{"formula": "monoclinic GaInSe2I2", "sg": "#8", "xc": "HISS", "calculated band-gap energy [eV]": 2.4}
{"formula": "monoclinic TiTaC", "sg": "#8", "case": "in the unit cell of TaVC", "xc": "LDA", "calculated band-gap energy [eV]": 0.0}
{"formula": "rhombohedral ordered Mg0.8Zn0.2Se", "sg": "#160", "case": "at a pressure of 1.5 GPa", "xc": "HSE06", "average volume per atom [Å3/atom]": 25}
{"formula": "matlockite-type BaFCl", "sg": "#129", "case": "sheared by +3.6% between the [001] and [110] axes", "xc": "vdW-DF-cx", "remark": "doubtful: differences from other cells or methods may come from unequal k-meshes, smearings or other settings; without LO-TO splitting", "maximum zone-center phonon frequency (no LO-TO splitting) [cm^-1]": 298}
{"formula": "rhombohedral ordered Ba0.5Sr0.5I2", "sg": "#166", "xc": "r²SCAN", "largest normal-mode wavenumber at the simulation cell's Brillouin-zone center [cm^-1]": 94.16}
{"formula": "tetragonal SnMnNa2S4", "sg": "#82", "case": "in the unit cell of Na2MnSnSe4", "xc": "PBEsol", "calculated band-gap energy [eV]": 1.1, "lab value": "unstrained NaSn0.5Mn0.5S2 (alloy, trigonal, R-3m): band gap 0.7 eV"}
{"formula": "FePd2Al3", "sg": "P-3m1", "xc": "HSE06", "remark": "not the ground state; doubtful", "largest normal-mode wavenumber at the simulation cell's Brillouin-zone center [cm^-1]": 297.3, "excess enthalpy over a mechanical mixture of Pm-3m FeAl and Pm-3m PdAl [meV atom⁻¹]": -36.22}
{"formula": "Pb3Hg2Se5", "sg": "R3m", "xc": "PBEsol", "remark": "without LO-TO splitting", "maximum zone-center phonon frequency (no LO-TO splitting) [cm^-1]": 174}
{"formula": "tetragonal InCuNi2", "sg": "#123", "xc": "PBEsol", "E_form [eV atom⁻¹]": -0.1}
{"formula": "orthorhombic V5Ge", "sg": "#65", "case": "at a pressure of 10 GPa", "xc": "r²SCAN+D3(BJ)-ATM", "calculated band-gap energy [eV]": 0.0}
{"formula": "tetragonal Y2SiTe", "sg": "#123", "xc": "PBEsol", "θ_D from elastic constants [K]": 294.6}
{"formula": "triclinic Al2Ga2S2TeSe3", "sg": "#1", "xc": "PBEsol", "average volume per atom [Å3/atom]": 25}